Computed values

r²SCAN gives Cr1 Nd1 Se3 in #62 (remark: 4f moments left out) a largest local moment of 2.89 Bohr magnetons, a magnetization of 0.00 T and a FM stabilisation energy against the most favourable competing order of -10 meV per magnetic atom.
r²SCAN predicts that the (011) surface of FeCo2Ni3Pt3 in Imm2 has a surface energy γ of 2.18 J/m².
HSE06 predicts that Gd1 N1 O6 W2 in #205 has a calculated smallest valence-to-conduction band separation at the same k-point of 4.69 eV.
TASK predicts that Ga4TeSe3 in P3m1 has a calculated band-gap energy of 1.79 eV.
r²SCAN predicts that C2 Co1 Nd1 in #38 has a formation energy of -0.29 eV atom⁻¹.
r2SCAN+rVV10 gives ordered Mg0.5Zn0.5Se in #26 a volumetric mass density of 4.25 g/cm3, a ΔE vs. competing phases of 23 meV/atom and a cohesion energy of 3.35 eV atom⁻¹.
r2SCAN+rVV10 predicts that Ge1 Mn3 O14 Tb4 in #166 has a formation energy of -3.00 eV atom⁻¹.
HSE06 with independent particles, at long wavelengths predicts that Bi8 F6 Si1 in #1 (wavelength: 193) has an independent-particle refractive index n(λ → ∞) from the HSE06 band structure of 3.34 and a zero-frequency IPA birefringence from the HSE06 band structure of 0.242.
phonons alone in r2SCAN, at 300 K gives Al3 Ti2 Zn3 in #47 (spin-orbit: if heavy) a r2SCAN electron-phonon resistivity at 300 K, SOC-corrected where applicable of 9.44 μΩ-cm and an electronic mean free path ℓ at T = 300 K from r²SCAN, with any spin–orbit coupling correction included of 16.4 nm.
optB86b-vdW gives Bi2 I1 La1 Te4 in #156 a formation energy of -0.64 eV atom⁻¹.
r2SCAN+rVV10 predicts that Cu1 Rb1 Se4 in #19 has an average volume per atom of 26.5 A^3/atom.
HSE06 predicts that BaLa2ZnS5 in I4/mcm (remark: with a line 87% as strong at 115 cm⁻¹) has a position of the strongest Raman peak above 50 cm⁻¹ (HSE06) of 313 1/cm.
HSE06+D3 predicts that S1 Te1 Th1 in #160 has a magnetization M of 0.00 μB/atom.
r²SCAN predicts that Al3 Sr2 in #43 has a magnetization M of 0.00 μB/atom.
r2SCAN+U predicts that Cu2 Mn1 O8 Ti2 in #12 has a shear modulus of 66 GPa and a Young's modulus (Y) of 173 GPa.
r2SCAN+U gives Pb3Zn3W2O12 in Ia-3d a volumetric mass density of 8.53 g/cm3 and a ΔE vs. competing phases of 17 meV/atom.
strained cells' levels (r2SCAN, without spin-orbit coupling) gives Au1 Ga5 Te8 in #111 (temperature: 600, bands: hse06, carriers: holes, doping: 19) a deformation potential constant for holes of 2.2 eV.
r2SCAN+U gives an O3 W1(11-20) slab in #146 (remark: may be polar) a surface energy γ of 0.83 J/m².
r²SCAN predicts that C2 N1 O2 Y6 in #164 has an average volume per atom of 16.9 A^3/atom.
HSE06 predicts that Cu1 Li2 Sb1 in #129 has a calculated smallest valence-to-conduction band separation at the same k-point of 0.98 eV.
r²SCAN gives Cu1 Pd2 Sn1 in #123 an ωp,mid/ωp,max (principal values) of 0.72, a solar absorptivity of a planar surface of 36 %, a daylight transmittance at a film thickness of 10 nm of 28 %, a plasmonic quality factor −ε1/ε2 at 633 nm of 0.36, a spectral reflectance at 633 nm of 61 % and a variation of reflectance R with polarisation at 633 nm of 12 points.
r²SCAN predicts that Zn2BiSb3 in P41 (temperature: 300) has a lattice thermal conductivity along the c axis at 300 K (BTE, r2SCAN) of 3.59 W/(m K).
r²SCAN predicts that the (100) surface of cubic CdO2 in Pa-3 has a surface energy γ of 0.69 J/m².
r2SCAN+U predicts that Ga2 K3 O12 V3 in #15 has a volumetric mass density of 3.73 g/cm3 and a ΔE vs. competing phases of 47 meV/atom.
r2SCAN+U gives Nb7 O9 Ti2 in #123 a magnetization M of 0.00 μB/atom.
r2SCAN+rVV10 predicts that the (2-21) surface of Cd2In6Sn2AsP9 in P1 (remark: may be polar) has a surface energy γ of 0.93 J/m².
r²SCAN gives N4 Zr5 in #65 an average volume per atom of 13.4 A^3/atom.
PBEsol predicts that Ba1 Be2 Ir2 in #139 has a shear modulus of 38 GPa and a Young's modulus (Y) of 97 GPa.
r²SCAN predicts that LuScPd4SnGe in P4/mmm has a volumetric mass density of 10.07 g/cm3, a cohesion energy of 4.82 eV atom⁻¹ and a density of states at the Fermi level of 0.402 per eV per atom.
r2SCAN+rVV10 gives As5 Ga1 in #55 a calculated smallest valence-to-conduction band separation at the same k-point of 0.49 eV.
r²SCAN predicts that a H1 P1 Pt1 Se1(010) slab in #7 has a surface energy γ of 0.98 J/m².
r²SCAN predicts that a Cu11 Pd2 Zn7(113) slab in #123 has a surface energy γ of 1.47 J/m².